Computed values

r²SCAN predicts that PbScRb (space group #129) has a splitting of the top two valence bands of 0.00 eV. r2SCAN+rVV10 gives NbAg₃Cl₈ (space group #21) a splitting of the top two valence bands of 0.18 eV. r2SCAN+rVV10 predicts that SrAg2PbCl6 (space group R-3) has a splitting of the top two valence bands of 0.10 eV. r²SCAN predicts that HfY₃Li₃S₈ (space group #166) has a splitting of the top two valence bands of 0.05 eV. r²SCAN predicts that AgBi3O6 (space group P2/m) has a splitting of the top two valence bands of 0.02 eV. r2SCAN+rVV10 gives PdSBr₂ (space group #2) a splitting of the top two valence bands of 0.01 eV. r2SCAN+rVV10 predicts that Cd₃Nd₂Ba₄Se₁₀ (space group #36) has a splitting of the top two valence bands of 0.00 eV. r²SCAN predicts that SrBa₃Ge₂O₈ (space group #164) has a splitting of the top two valence bands of 0.00 eV.